Relaxed structures from a DFT study of an adlayer of CH on Ir(100)

They can include metastable forms and reference structures, such as a clean host or a free molecule. Learned potentials proposed many of the starting structures, and made any amorphous part.

A slab (C8H8Ir80), relaxed in rev-vdW-DF2 with the first 48 atoms held:
96
Lattice="10.9144 0 0 0 10.9144 0 0 0 25" pbc="T T F"
Ir 0 0 6
Ir 2.729 0 6
Ir 5.457 0 6
Ir 8.186 0 6
Ir 0 2.729 6
Ir 2.729 2.729 6
Ir 5.457 2.729 6
Ir 8.186 2.729 6
Ir 0 5.457 6
Ir 2.729 5.457 6
Ir 5.457 5.457 6
Ir 8.186 5.457 6
Ir 0 8.186 6
Ir 2.729 8.186 6
Ir 5.457 8.186 6
Ir 8.186 8.186 6
Ir 1.364 1.364 7.929
Ir 4.093 1.364 7.929
Ir 6.822 1.364 7.929
Ir 9.55 1.364 7.929
Ir 1.364 4.093 7.929
Ir 4.093 4.093 7.929
Ir 6.822 4.093 7.929
Ir 9.55 4.093 7.929
Ir 1.364 6.822 7.929
Ir 4.093 6.822 7.929
Ir 6.822 6.822 7.929
Ir 9.55 6.822 7.929
Ir 1.364 9.55 7.929
Ir 4.093 9.55 7.929
Ir 6.822 9.55 7.929
Ir 9.55 9.55 7.929
Ir 0 0 9.859
Ir 2.729 0 9.859
Ir 5.457 0 9.859
Ir 8.186 0 9.859
Ir 0 2.729 9.859
Ir 2.729 2.729 9.859
Ir 5.457 2.729 9.859
Ir 8.186 2.729 9.859
Ir 0 5.457 9.859
Ir 2.729 5.457 9.859
Ir 5.457 5.457 9.859
Ir 8.186 5.457 9.859
Ir 0 8.186 9.859
Ir 2.729 8.186 9.859
Ir 5.457 8.186 9.859
Ir 8.186 8.186 9.859
Ir 6.824 1.365 11.745
Ir 6.823 6.821 11.745
Ir 4.095 9.55 11.743
Ir 9.548 9.55 11.74
Ir 1.362 1.364 11.753
Ir 4.094 1.362 11.809
Ir 9.546 1.363 11.816
Ir 1.363 4.093 11.781
Ir 4.094 4.093 11.753
Ir 6.83 4.093 11.825
Ir 9.55 4.093 11.804
Ir 1.362 6.822 11.753
Ir 4.094 6.824 11.809
Ir 9.546 6.823 11.816
Ir 1.367 9.55 11.807
Ir 6.819 9.55 11.81
Ir 5.459 -0.001 13.739
Ir 0.05 2.713 13.732
Ir 5.447 2.72 13.736
Ir 8.152 2.688 13.672
Ir 0.05 5.473 13.732
Ir 5.448 5.466 13.736
Ir 8.152 5.498 13.672
Ir 2.74 8.188 13.734
Ir 5.459 8.187 13.739
Ir 8.187 8.197 13.735
Ir 10.904 8.194 13.728
Ir 2.74 10.912 13.734
Ir 8.188 10.903 13.735
Ir 10.905 10.906 13.728
Ir 2.722 2.745 13.816
Ir 2.722 5.44 13.816
C 1.36 1.257 14.731
C 6.831 1.362 14.709
C 4.193 4.093 14.739
C 6.831 6.824 14.709
C 1.36 6.929 14.731
C 4.107 9.55 14.718
C 9.54 9.55 14.716
C 1.258 4.093 14.76
H 1.354 1.313 15.83
H 6.843 1.375 15.811
H 4.157 4.093 15.84
H 6.843 6.811 15.811
H 1.354 6.872 15.83
H 4.1 9.55 15.82
H 9.541 9.55 15.818
H 1.309 4.093 15.859

A slab (C9H9Ir80), relaxed in rev-vdW-DF2 with the first 48 atoms held:
98
Lattice="10.9144 0 0 0 10.9144 0 0 0 25" pbc="T T F"
Ir 0 0 6
Ir 2.729 0 6
Ir 5.457 0 6
Ir 8.186 0 6
Ir 0 2.729 6
Ir 2.729 2.729 6
Ir 5.457 2.729 6
Ir 8.186 2.729 6
Ir 0 5.457 6
Ir 2.729 5.457 6
Ir 5.457 5.457 6
Ir 8.186 5.457 6
Ir 0 8.186 6
Ir 2.729 8.186 6
Ir 5.457 8.186 6
Ir 8.186 8.186 6
Ir 1.364 1.364 7.929
Ir 4.093 1.364 7.929
Ir 6.822 1.364 7.929
Ir 9.55 1.364 7.929
Ir 1.364 4.093 7.929
Ir 4.093 4.093 7.929
Ir 6.822 4.093 7.929
Ir 9.55 4.093 7.929
Ir 1.364 6.822 7.929
Ir 4.093 6.822 7.929
Ir 6.822 6.822 7.929
Ir 9.55 6.822 7.929
Ir 1.364 9.55 7.929
Ir 4.093 9.55 7.929
Ir 6.822 9.55 7.929
Ir 9.55 9.55 7.929
Ir 0 0 9.859
Ir 2.729 0 9.859
Ir 5.457 0 9.859
Ir 8.186 0 9.859
Ir 0 2.729 9.859
Ir 2.729 2.729 9.859
Ir 5.457 2.729 9.859
Ir 8.186 2.729 9.859
Ir 0 5.457 9.859
Ir 2.729 5.457 9.859
Ir 5.457 5.457 9.859
Ir 8.186 5.457 9.859
Ir 0 8.186 9.859
Ir 2.729 8.186 9.859
Ir 5.457 8.186 9.859
Ir 8.186 8.186 9.859
Ir 1.365 1.363 11.74
Ir 6.82 1.363 11.74
Ir 4.092 4.091 11.74
Ir 4.092 9.55 11.74
Ir 4.092 1.363 11.817
Ir 9.549 1.364 11.811
Ir 1.367 4.089 11.813
Ir 6.818 4.089 11.813
Ir 9.549 4.094 11.752
Ir 1.362 6.821 11.752
Ir 4.092 6.821 11.811
Ir 6.822 6.821 11.752
Ir 9.55 6.821 11.778
Ir 9.549 9.548 11.752
Ir 1.366 9.552 11.813
Ir 6.817 9.552 11.813
Ir 0.01 0.002 13.733
Ir 2.73 0.001 13.738
Ir 5.457 0.001 13.738
Ir 8.177 0.002 13.734
Ir 0.01 2.727 13.734
Ir 2.73 2.728 13.738
Ir 5.457 2.728 13.738
Ir 8.176 2.728 13.734
Ir 2.73 5.448 13.733
Ir 5.457 5.448 13.734
Ir 2.73 8.196 13.733
Ir 5.456 8.196 13.734
Ir 8.203 5.475 13.806
Ir 10.9 5.474 13.809
Ir 8.202 8.171 13.809
Ir 10.9 8.171 13.811
C 1.379 1.364 14.718
C 6.808 1.364 14.718
C 9.551 3.978 14.742
C 4.093 4.079 14.718
C 1.48 6.822 14.744
C 6.707 6.822 14.741
C 4.093 9.564 14.718
C 9.551 9.667 14.744
C 9.55 6.822 14.785
H 1.373 1.364 15.82
H 6.812 1.364 15.82
H 9.549 4.025 15.841
H 4.093 4.084 15.82
H 1.433 6.821 15.844
H 6.755 6.821 15.841
H 4.092 9.559 15.82
H 9.55 9.62 15.844
H 9.549 6.821 15.884

A slab (C9H9Ir80), relaxed in rev-vdW-DF2 with the first 48 atoms held:
98
Lattice="10.9144 0 0 0 10.9144 0 0 0 25" pbc="T T F"
Ir 0 0 6
Ir 2.729 0 6
Ir 5.457 0 6
Ir 8.186 0 6
Ir 0 2.729 6
Ir 2.729 2.729 6
Ir 5.457 2.729 6
Ir 8.186 2.729 6
Ir 0 5.457 6
Ir 2.729 5.457 6
Ir 5.457 5.457 6
Ir 8.186 5.457 6
Ir 0 8.186 6
Ir 2.729 8.186 6
Ir 5.457 8.186 6
Ir 8.186 8.186 6
Ir 1.364 1.364 7.929
Ir 4.093 1.364 7.929
Ir 6.822 1.364 7.929
Ir 9.55 1.364 7.929
Ir 1.364 4.093 7.929
Ir 4.093 4.093 7.929
Ir 6.822 4.093 7.929
Ir 9.55 4.093 7.929
Ir 1.364 6.822 7.929
Ir 4.093 6.822 7.929
Ir 6.822 6.822 7.929
Ir 9.55 6.822 7.929
Ir 1.364 9.55 7.929
Ir 4.093 9.55 7.929
Ir 6.822 9.55 7.929
Ir 9.55 9.55 7.929
Ir 0 0 9.859
Ir 2.729 0 9.859
Ir 5.457 0 9.859
Ir 8.186 0 9.859
Ir 0 2.729 9.859
Ir 2.729 2.729 9.859
Ir 5.457 2.729 9.859
Ir 8.186 2.729 9.859
Ir 0 5.457 9.859
Ir 2.729 5.457 9.859
Ir 5.457 5.457 9.859
Ir 8.186 5.457 9.859
Ir 0 8.186 9.859
Ir 2.729 8.186 9.859
Ir 5.457 8.186 9.859
Ir 8.186 8.186 9.859
Ir 1.363 1.365 11.739
Ir 6.823 1.365 11.739
Ir 9.55 4.092 11.739
Ir 9.55 9.551 11.739
Ir 4.093 1.365 11.81
Ir 9.55 1.364 11.815
Ir 1.362 4.09 11.812
Ir 4.093 4.095 11.751
Ir 6.824 4.09 11.812
Ir 1.366 6.822 11.751
Ir 4.093 6.822 11.777
Ir 6.82 6.822 11.751
Ir 9.55 6.822 11.809
Ir 4.093 9.549 11.751
Ir 1.362 9.553 11.812
Ir 6.824 9.553 11.812
Ir 2.719 0.003 13.732
Ir 5.467 0.003 13.732
Ir 8.187 0.001 13.736
Ir 10.913 0.001 13.736
Ir -0.001 2.728 13.736
Ir 2.719 2.728 13.732
Ir 5.467 2.729 13.732
Ir 8.187 2.728 13.736
Ir 8.188 5.447 13.731
Ir 10.913 5.448 13.731
Ir 8.187 8.196 13.731
Ir 10.913 8.196 13.731
Ir 2.745 5.474 13.809
Ir 5.442 5.475 13.809
Ir 2.744 8.171 13.809
Ir 5.441 8.172 13.809
C 1.351 1.364 14.717
C 6.835 1.364 14.717
C 4.093 3.979 14.743
C 9.55 4.079 14.717
C 1.249 6.822 14.742
C 6.937 6.822 14.742
C 9.55 9.564 14.717
C 4.093 9.666 14.743
C 4.093 6.823 14.785
H 1.356 1.365 15.818
H 6.83 1.365 15.818
H 4.093 4.027 15.843
H 9.55 4.085 15.819
H 1.296 6.822 15.842
H 6.89 6.822 15.842
H 4.093 9.62 15.843
H 9.55 9.559 15.819
H 4.093 6.823 15.885

A slab (C9H9Ir80), relaxed in rev-vdW-DF2 with the first 48 atoms held:
98
Lattice="10.9144 0 0 0 10.9144 0 0 0 25" pbc="T T F"
Ir 0 0 6
Ir 2.729 0 6
Ir 5.457 0 6
Ir 8.186 0 6
Ir 0 2.729 6
Ir 2.729 2.729 6
Ir 5.457 2.729 6
Ir 8.186 2.729 6
Ir 0 5.457 6
Ir 2.729 5.457 6
Ir 5.457 5.457 6
Ir 8.186 5.457 6
Ir 0 8.186 6
Ir 2.729 8.186 6
Ir 5.457 8.186 6
Ir 8.186 8.186 6
Ir 1.364 1.364 7.929
Ir 4.093 1.364 7.929
Ir 6.822 1.364 7.929
Ir 9.55 1.364 7.929
Ir 1.364 4.093 7.929
Ir 4.093 4.093 7.929
Ir 6.822 4.093 7.929
Ir 9.55 4.093 7.929
Ir 1.364 6.822 7.929
Ir 4.093 6.822 7.929
Ir 6.822 6.822 7.929
Ir 9.55 6.822 7.929
Ir 1.364 9.55 7.929
Ir 4.093 9.55 7.929
Ir 6.822 9.55 7.929
Ir 9.55 9.55 7.929
Ir 0 0 9.859
Ir 2.729 0 9.859
Ir 5.457 0 9.859
Ir 8.186 0 9.859
Ir 0 2.729 9.859
Ir 2.729 2.729 9.859
Ir 5.457 2.729 9.859
Ir 8.186 2.729 9.859
Ir 0 5.457 9.859
Ir 2.729 5.457 9.859
Ir 5.457 5.457 9.859
Ir 8.186 5.457 9.859
Ir 0 8.186 9.859
Ir 2.729 8.186 9.859
Ir 5.457 8.186 9.859
Ir 8.186 8.186 9.859
Ir 6.825 1.367 11.744
Ir 4.095 9.553 11.739
Ir 1.363 1.366 11.752
Ir 4.094 1.362 11.806
Ir 9.546 1.363 11.816
Ir 1.364 4.091 11.775
Ir 4.089 4.093 11.75
Ir 6.82 4.089 11.816
Ir 9.546 4.089 11.802
Ir 1.365 6.822 11.757
Ir 4.095 6.827 11.804
Ir 6.823 6.819 11.752
Ir 9.549 6.821 11.775
Ir 9.55 9.546 11.75
Ir 1.369 9.552 11.804
Ir 6.819 9.551 11.806
Ir 2.74 0.002 13.733
Ir 5.459 0.002 13.737
Ir 0.062 2.712 13.735
Ir 5.448 2.722 13.733
Ir 8.146 2.688 13.674
Ir 5.443 5.456 13.727
Ir 8.171 5.517 13.734
Ir 2.746 8.204 13.726
Ir 5.458 8.197 13.733
Ir 8.179 10.905 13.732
Ir 10.913 10.9 13.726
Ir 2.73 2.751 13.815
Ir 2.702 5.437 13.807
Ir 0.016 5.472 13.793
Ir 8.206 8.186 13.814
Ir 10.892 8.158 13.807
C 1.366 1.258 14.737
C 6.823 1.367 14.716
C 4.194 4.081 14.748
C 6.715 6.826 14.737
C 4.11 9.567 14.729
C 9.538 9.651 14.748
C 1.268 4.086 14.774
C 9.543 6.724 14.774
C 1.486 6.942 14.768
H 1.361 1.319 15.836
H 6.836 1.379 15.818
H 4.154 4.086 15.848
H 6.775 6.819 15.836
H 4.104 9.561 15.831
H 9.542 9.611 15.849
H 1.325 4.071 15.873
H 9.527 6.781 15.873
H 1.415 6.871 15.863

A slab (C9H9Ir80), relaxed in rev-vdW-DF2 with the first 48 atoms held:
98
Lattice="10.9144 0 0 0 10.9144 0 0 0 25" pbc="T T F"
Ir 0 0 6
Ir 2.729 0 6
Ir 5.457 0 6
Ir 8.186 0 6
Ir 0 2.729 6
Ir 2.729 2.729 6
Ir 5.457 2.729 6
Ir 8.186 2.729 6
Ir 0 5.457 6
Ir 2.729 5.457 6
Ir 5.457 5.457 6
Ir 8.186 5.457 6
Ir 0 8.186 6
Ir 2.729 8.186 6
Ir 5.457 8.186 6
Ir 8.186 8.186 6
Ir 1.364 1.364 7.929
Ir 4.093 1.364 7.929
Ir 6.822 1.364 7.929
Ir 9.55 1.364 7.929
Ir 1.364 4.093 7.929
Ir 4.093 4.093 7.929
Ir 6.822 4.093 7.929
Ir 9.55 4.093 7.929
Ir 1.364 6.822 7.929
Ir 4.093 6.822 7.929
Ir 6.822 6.822 7.929
Ir 9.55 6.822 7.929
Ir 1.364 9.55 7.929
Ir 4.093 9.55 7.929
Ir 6.822 9.55 7.929
Ir 9.55 9.55 7.929
Ir 0 0 9.859
Ir 2.729 0 9.859
Ir 5.457 0 9.859
Ir 8.186 0 9.859
Ir 0 2.729 9.859
Ir 2.729 2.729 9.859
Ir 5.457 2.729 9.859
Ir 8.186 2.729 9.859
Ir 0 5.457 9.859
Ir 2.729 5.457 9.859
Ir 5.457 5.457 9.859
Ir 8.186 5.457 9.859
Ir 0 8.186 9.859
Ir 2.729 8.186 9.859
Ir 5.457 8.186 9.859
Ir 8.186 8.186 9.859
Ir 6.821 1.363 11.739
Ir 6.821 6.823 11.738
Ir 4.094 9.55 11.739
Ir 9.549 9.55 11.739
Ir 1.365 1.366 11.751
Ir 4.096 1.362 11.812
Ir 9.547 1.361 11.812
Ir 1.364 4.093 11.777
Ir 4.091 4.094 11.751
Ir 6.821 4.093 11.81
Ir 9.551 4.093 11.751
Ir 1.364 6.82 11.751
Ir 4.095 6.824 11.812
Ir 9.547 6.824 11.812
Ir 1.364 9.55 11.809
Ir 6.822 9.55 11.815
Ir 5.458 -0.001 13.736
Ir 5.459 2.719 13.733
Ir 8.184 2.719 13.732
Ir 5.458 5.467 13.731
Ir 8.184 5.467 13.731
Ir 2.738 8.188 13.731
Ir 5.458 8.187 13.736
Ir 8.184 8.186 13.735
Ir 10.904 8.188 13.731
Ir 2.739 10.913 13.732
Ir 8.185 10.913 13.736
Ir 10.905 10.913 13.732
Ir 0.016 2.745 13.809
Ir 2.712 2.745 13.809
Ir 0.015 5.441 13.809
Ir 2.712 5.442 13.807
C 1.365 1.25 14.742
C 6.822 1.35 14.717
C 4.208 4.095 14.742
C 9.435 4.092 14.742
C 6.821 6.835 14.716
C 1.363 6.936 14.742
C 4.107 9.549 14.717
C 9.536 9.55 14.717
C 1.365 4.092 14.785
H 1.365 1.296 15.842
H 6.822 1.356 15.819
H 4.159 4.099 15.842
H 9.482 4.093 15.842
H 6.822 6.829 15.818
H 1.363 6.889 15.841
H 4.101 9.549 15.818
H 9.542 9.549 15.818
H 1.364 4.094 15.885

A slab (C10H10Ir80), relaxed in rev-vdW-DF2 with the first 48 atoms held:
100
Lattice="10.9144 0 0 0 10.9144 0 0 0 25" pbc="T T F"
Ir 0 0 6
Ir 2.729 0 6
Ir 5.457 0 6
Ir 8.186 0 6
Ir 0 2.729 6
Ir 2.729 2.729 6
Ir 5.457 2.729 6
Ir 8.186 2.729 6
Ir 0 5.457 6
Ir 2.729 5.457 6
Ir 5.457 5.457 6
Ir 8.186 5.457 6
Ir 0 8.186 6
Ir 2.729 8.186 6
Ir 5.457 8.186 6
Ir 8.186 8.186 6
Ir 1.364 1.364 7.929
Ir 4.093 1.364 7.929
Ir 6.822 1.364 7.929
Ir 9.55 1.364 7.929
Ir 1.364 4.093 7.929
Ir 4.093 4.093 7.929
Ir 6.822 4.093 7.929
Ir 9.55 4.093 7.929
Ir 1.364 6.822 7.929
Ir 4.093 6.822 7.929
Ir 6.822 6.822 7.929
Ir 9.55 6.822 7.929
Ir 1.364 9.55 7.929
Ir 4.093 9.55 7.929
Ir 6.822 9.55 7.929
Ir 9.55 9.55 7.929
Ir 0 0 9.859
Ir 2.729 0 9.859
Ir 5.457 0 9.859
Ir 8.186 0 9.859
Ir 0 2.729 9.859
Ir 2.729 2.729 9.859
Ir 5.457 2.729 9.859
Ir 8.186 2.729 9.859
Ir 0 5.457 9.859
Ir 2.729 5.457 9.859
Ir 5.457 5.457 9.859
Ir 8.186 5.457 9.859
Ir 0 8.186 9.859
Ir 2.729 8.186 9.859
Ir 5.457 8.186 9.859
Ir 8.186 8.186 9.859
Ir 1.365 1.361 11.734
Ir 6.821 1.368 11.75
Ir 4.097 4.092 11.75
Ir 9.549 9.545 11.75
Ir 4.09 9.551 11.734
Ir 4.09 1.362 11.809
Ir 9.553 1.358 11.805
Ir 1.369 4.088 11.806
Ir 6.822 4.093 11.774
Ir 9.551 4.091 11.758
Ir 1.359 6.82 11.75
Ir 4.087 6.825 11.806
Ir 6.819 6.823 11.758
Ir 9.549 6.82 11.772
Ir 1.365 9.551 11.809
Ir 6.816 9.555 11.806
Ir 2.728 0 13.736
Ir 5.447 0.003 13.732
Ir 8.186 -0.001 13.73
Ir 0.017 2.711 13.725
Ir 2.731 2.718 13.732
Ir 2.729 5.457 13.729
Ir 2.726 8.196 13.731
Ir 5.439 8.204 13.725
Ir 0.01 10.912 13.731
Ir 5.477 2.75 13.809
Ir 8.168 2.753 13.809
Ir 5.484 5.44 13.808
Ir 10.891 5.478 13.806
Ir 8.206 8.162 13.808
Ir 10.897 8.168 13.813
Ir 8.188 5.457 13.876
C 1.381 1.348 14.73
C 4.077 9.567 14.73
C 6.81 1.248 14.752
C 9.681 3.962 14.787
C 3.977 4.08 14.752
C 6.816 4.088 14.801
C 1.481 6.835 14.754
C 9.557 6.828 14.802
C 6.691 6.955 14.787
C 9.563 9.667 14.755
H 1.376 1.352 15.832
H 4.08 9.561 15.832
H 6.816 1.299 15.852
H 9.619 4.024 15.884
H 4.028 4.087 15.851
H 6.81 4.082 15.901
H 1.429 6.825 15.854
H 9.562 6.833 15.902
H 6.753 6.892 15.884
H 9.554 9.616 15.854

A slab (C10H10Ir80), relaxed in rev-vdW-DF2 with the first 48 atoms held:
100
Lattice="10.9144 0 0 0 10.9144 0 0 0 25" pbc="T T F"
Ir 0 0 6
Ir 2.729 0 6
Ir 5.457 0 6
Ir 8.186 0 6
Ir 0 2.729 6
Ir 2.729 2.729 6
Ir 5.457 2.729 6
Ir 8.186 2.729 6
Ir 0 5.457 6
Ir 2.729 5.457 6
Ir 5.457 5.457 6
Ir 8.186 5.457 6
Ir 0 8.186 6
Ir 2.729 8.186 6
Ir 5.457 8.186 6
Ir 8.186 8.186 6
Ir 1.364 1.364 7.929
Ir 4.093 1.364 7.929
Ir 6.822 1.364 7.929
Ir 9.55 1.364 7.929
Ir 1.364 4.093 7.929
Ir 4.093 4.093 7.929
Ir 6.822 4.093 7.929
Ir 9.55 4.093 7.929
Ir 1.364 6.822 7.929
Ir 4.093 6.822 7.929
Ir 6.822 6.822 7.929
Ir 9.55 6.822 7.929
Ir 1.364 9.55 7.929
Ir 4.093 9.55 7.929
Ir 6.822 9.55 7.929
Ir 9.55 9.55 7.929
Ir 0 0 9.859
Ir 2.729 0 9.859
Ir 5.457 0 9.859
Ir 8.186 0 9.859
Ir 0 2.729 9.859
Ir 2.729 2.729 9.859
Ir 5.457 2.729 9.859
Ir 8.186 2.729 9.859
Ir 0 5.457 9.859
Ir 2.729 5.457 9.859
Ir 5.457 5.457 9.859
Ir 8.186 5.457 9.859
Ir 0 8.186 9.859
Ir 2.729 8.186 9.859
Ir 5.457 8.186 9.859
Ir 8.186 8.186 9.859
Ir 4.09 1.364 11.748
Ir 9.553 1.364 11.748
Ir 1.364 4.09 11.748
Ir 6.821 4.095 11.748
Ir 4.096 6.822 11.748
Ir 9.548 6.821 11.748
Ir 6.822 9.547 11.748
Ir 1.365 9.553 11.748
Ir 1.364 1.364 11.775
Ir 6.821 1.364 11.802
Ir 4.093 4.093 11.806
Ir 9.55 4.093 11.806
Ir 1.364 6.822 11.802
Ir 6.822 6.821 11.775
Ir 9.55 9.55 11.806
Ir 4.093 9.55 11.806
Ir 5.447 2.737 13.729
Ir 8.194 2.738 13.729
Ir 2.738 5.45 13.728
Ir 10.906 5.448 13.729
Ir 2.738 8.196 13.728
Ir 10.906 8.194 13.728
Ir 5.449 10.905 13.728
Ir 8.196 10.905 13.729
Ir 0.017 0.015 13.81
Ir 2.714 0.019 13.81
Ir 0.015 2.711 13.811
Ir 2.711 2.715 13.81
Ir 5.474 5.473 13.81
Ir 8.17 5.473 13.81
Ir 5.474 8.169 13.811
Ir 8.171 8.169 13.81
C 1.364 1.364 14.785
C 4.198 1.363 14.752
C 9.444 1.364 14.752
C 6.821 3.987 14.752
C 1.365 4.198 14.752
C 3.987 6.822 14.752
C 6.821 6.822 14.785
C 9.655 6.821 14.752
C 1.363 9.445 14.752
C 6.822 9.655 14.752
H 1.364 1.365 15.885
H 4.157 1.365 15.852
H 9.485 1.363 15.852
H 6.822 4.028 15.852
H 1.364 4.157 15.852
H 4.028 6.821 15.852
H 6.822 6.821 15.885
H 9.615 6.821 15.852
H 1.364 9.486 15.852
H 6.822 9.615 15.852

A slab (C10H10Ir80), relaxed in rev-vdW-DF2 with the first 48 atoms held:
100
Lattice="10.9144 0 0 0 10.9144 0 0 0 25" pbc="T T F"
Ir 0 0 6
Ir 2.729 0 6
Ir 5.457 0 6
Ir 8.186 0 6
Ir 0 2.729 6
Ir 2.729 2.729 6
Ir 5.457 2.729 6
Ir 8.186 2.729 6
Ir 0 5.457 6
Ir 2.729 5.457 6
Ir 5.457 5.457 6
Ir 8.186 5.457 6
Ir 0 8.186 6
Ir 2.729 8.186 6
Ir 5.457 8.186 6
Ir 8.186 8.186 6
Ir 1.364 1.364 7.929
Ir 4.093 1.364 7.929
Ir 6.822 1.364 7.929
Ir 9.55 1.364 7.929
Ir 1.364 4.093 7.929
Ir 4.093 4.093 7.929
Ir 6.822 4.093 7.929
Ir 9.55 4.093 7.929
Ir 1.364 6.822 7.929
Ir 4.093 6.822 7.929
Ir 6.822 6.822 7.929
Ir 9.55 6.822 7.929
Ir 1.364 9.55 7.929
Ir 4.093 9.55 7.929
Ir 6.822 9.55 7.929
Ir 9.55 9.55 7.929
Ir 0 0 9.859
Ir 2.729 0 9.859
Ir 5.457 0 9.859
Ir 8.186 0 9.859
Ir 0 2.729 9.859
Ir 2.729 2.729 9.859
Ir 5.457 2.729 9.859
Ir 8.186 2.729 9.859
Ir 0 5.457 9.859
Ir 2.729 5.457 9.859
Ir 5.457 5.457 9.859
Ir 8.186 5.457 9.859
Ir 0 8.186 9.859
Ir 2.729 8.186 9.859
Ir 5.457 8.186 9.859
Ir 8.186 8.186 9.859
Ir 6.82 1.37 11.74
Ir 4.093 9.548 11.749
Ir 9.548 9.553 11.733
Ir 1.366 1.378 11.754
Ir 4.096 1.362 11.806
Ir 9.551 1.365 11.809
Ir 1.369 4.088 11.777
Ir 4.099 4.094 11.792
Ir 6.823 4.082 11.819
Ir 9.554 4.09 11.753
Ir 1.358 6.826 11.753
Ir 4.088 6.825 11.775
Ir 6.819 6.819 11.751
Ir 9.545 6.827 11.802
Ir 1.358 9.558 11.799
Ir 6.826 9.555 11.802
Ir 10.904 0.003 13.727
Ir 8.196 2.721 13.732
Ir 5.46 5.545 13.742
Ir 8.19 5.454 13.724
Ir 8.183 8.197 13.73
Ir 10.894 8.205 13.722
Ir 2.723 10.912 13.716
Ir 5.471 10.901 13.713
Ir 8.19 10.912 13.731
Ir 0.025 2.749 13.806
Ir 5.505 2.696 13.795
Ir 0.003 5.431 13.801
Ir 2.679 5.519 13.798
Ir 2.749 8.189 13.807
Ir 5.431 8.199 13.816
Ir 2.699 2.736 13.874
C 6.93 6.833 14.745
C 9.535 9.565 14.732
C 1.341 1.228 14.776
C 6.873 1.327 14.751
C 1.395 4.125 14.8
C 9.439 4.089 14.76
C 4.094 6.766 14.778
C 1.244 6.951 14.771
C 4.104 9.659 14.758
C 4.18 3.183 15.076
H 6.877 6.829 15.845
H 9.54 9.563 15.833
H 1.336 1.25 15.876
H 6.865 1.305 15.851
H 9.486 4.099 15.859
H 1.346 4.152 15.899
H 4.103 6.817 15.877
H 1.299 6.887 15.868
H 4.099 9.617 15.858
H 4.173 3.574 16.104

A slab (C10H10Ir80), relaxed in rev-vdW-DF2 with the first 48 atoms held:
100
Lattice="10.9144 0 0 0 10.9144 0 0 0 25" pbc="T T F"
Ir 0 0 6
Ir 2.729 0 6
Ir 5.457 0 6
Ir 8.186 0 6
Ir 0 2.729 6
Ir 2.729 2.729 6
Ir 5.457 2.729 6
Ir 8.186 2.729 6
Ir 0 5.457 6
Ir 2.729 5.457 6
Ir 5.457 5.457 6
Ir 8.186 5.457 6
Ir 0 8.186 6
Ir 2.729 8.186 6
Ir 5.457 8.186 6
Ir 8.186 8.186 6
Ir 1.364 1.364 7.929
Ir 4.093 1.364 7.929
Ir 6.822 1.364 7.929
Ir 9.55 1.364 7.929
Ir 1.364 4.093 7.929
Ir 4.093 4.093 7.929
Ir 6.822 4.093 7.929
Ir 9.55 4.093 7.929
Ir 1.364 6.822 7.929
Ir 4.093 6.822 7.929
Ir 6.822 6.822 7.929
Ir 9.55 6.822 7.929
Ir 1.364 9.55 7.929
Ir 4.093 9.55 7.929
Ir 6.822 9.55 7.929
Ir 9.55 9.55 7.929
Ir 0 0 9.859
Ir 2.729 0 9.859
Ir 5.457 0 9.859
Ir 8.186 0 9.859
Ir 0 2.729 9.859
Ir 2.729 2.729 9.859
Ir 5.457 2.729 9.859
Ir 8.186 2.729 9.859
Ir 0 5.457 9.859
Ir 2.729 5.457 9.859
Ir 5.457 5.457 9.859
Ir 8.186 5.457 9.859
Ir 0 8.186 9.859
Ir 2.729 8.186 9.859
Ir 5.457 8.186 9.859
Ir 8.186 8.186 9.859
Ir 4.093 4.093 11.736
Ir 9.55 4.093 11.736
Ir 6.822 6.823 11.75
Ir 1.364 1.363 11.75
Ir 4.093 1.37 11.808
Ir 6.822 1.363 11.75
Ir 9.55 1.37 11.808
Ir 1.364 4.093 11.809
Ir 6.822 4.093 11.809
Ir 1.364 6.823 11.75
Ir 4.093 6.815 11.808
Ir 9.55 6.815 11.808
Ir 6.821 9.55 11.769
Ir 1.364 9.55 11.769
Ir 4.093 9.55 11.754
Ir 9.55 9.55 11.754
Ir 2.738 2.731 13.734
Ir 5.448 2.731 13.734
Ir 8.195 2.731 13.734
Ir 10.905 2.731 13.734
Ir 2.738 5.455 13.734
Ir 5.448 5.455 13.734
Ir 8.195 5.455 13.734
Ir 10.905 5.455 13.735
Ir 0.016 8.198 13.806
Ir 2.712 8.197 13.806
Ir 5.473 8.198 13.805
Ir 8.169 8.197 13.806
Ir 0.016 10.903 13.806
Ir 2.712 10.903 13.805
Ir 5.474 10.903 13.806
Ir 8.169 10.903 13.806
C 4.093 4.093 14.729
C 9.55 4.093 14.729
C 1.364 1.49 14.75
C 6.821 1.49 14.75
C 1.365 6.696 14.75
C 6.822 6.696 14.75
C 1.364 9.549 14.78
C 4.093 9.55 14.769
C 6.822 9.551 14.78
C 9.55 9.55 14.769
H 1.364 1.435 15.85
H 6.821 1.436 15.85
H 4.093 4.093 15.831
H 9.55 4.093 15.831
H 1.364 6.75 15.85
H 6.821 6.751 15.849
H 1.364 9.549 15.879
H 4.093 9.55 15.869
H 6.822 9.551 15.879
H 9.55 9.551 15.869
